Task: estimate the DFT-PBEsol result for the neutral Si_C defect (site 2 of 4) in Ti₃Ta₄SiC₄ in #156 (relative to the pure elements, supercell of 48 atoms).
Answer: formation energy E_f 3.88 eV

Q: What does DFT-PBEsol give for the neutral Vac_V defect in LiVF₄ in #65 (relative to the pure elements, supercell of 24 atoms)?
A: The formation energy E_f is 5.05 eV.

Task: estimate the DFT-r2SCAN result for a neutral P vacancy (site 1 of 4) in Ga6AlN3P4 in R3m (42-atom cell).
Answer: mean outward NN displacement Δr around the defect -0.189 Å and maximum change in position of a host atom 0.323 Å

Q: What does DFT-r2SCAN give for VNi₄Al in #12?
A: The lattice parameter a is 8.438 Å, the b lattice parameter is 2.593 Å, the length of lattice vector c is 6.695 Å, the density is 7.724 g/cm³, the avg. NN distance rNN is 2.461 Å and the mean interatomic distance between aluminum and its 12 nearest neighbouring atoms is 2.514 Å.

Task: estimate the AM05 result for the (100) face of SrAu₂AgGe in #44 (8.8 Å thick film).
Answer: electron work function 3.50 eV

Task: estimate the DFT-HSE06 result for the neutral Ga_Sc defect (site 1 of 2) in Sc₃Ga₃Al₂N₈ in #81 (relative to the pure elements, supercell of 32 atoms) (remark: doubtful: it includes the strain energy of another functional's geometry).
Answer: formation energy E_f 2.24 eV

Task: estimate the vdW-DF result for Y2GeCl2 in R-3m (remark: doubtful: the gap is so narrow that the bands may be inverted).
Answer: harmonic mean of the directional hole effective masses 0.563 mₑ

Q: What does DFT-r2SCAN give for the (110) face of HgSnBi₂ in #225 (10.8 Å thick film)?
A: The avg. NN distance rNN is 3.198 Å, the slab thickness d between the centres of the outermost atoms is 9.814 Å and the shortest interatomic contact is 3.103 Å.